compound & system & theory & remark & lower limit of the common logarithm of the Ru(0001)-to-Ta2O5 uptake-rate ratio at 150 °C & upper end of the range of log10(rate on Ru(0001) / rate on Ta2O5) for uptake at 150 °C \\
\hline
pristine Ru(0001) compared to a-Ta2O5 with a surface OH density of 4.7 per nm² & initial uptake of bis(ethylcyclopentadienyl)ruthenium after the inhibitor acetylacetone (enol) (100 Pa; a layer with a one-molecule gap in each cell wherever it stays), precursor at 10 Pa & transition-state theory on optB88-vdW//r2SCAN+rVV10 (no better than guessing on published processes) & r2SCAN+rVV10 missed its lab check on sticking probabilities; first steps on ideal surfaces, not a film's selectivity; one patch of a glass that a learned potential made; the limits are for a further step that takes 1 s or no time; the slab has a lower form; this approach missed its lab check on selectivity; uptake on Ru(0001) may be too high & -0.1 & 18.4 \\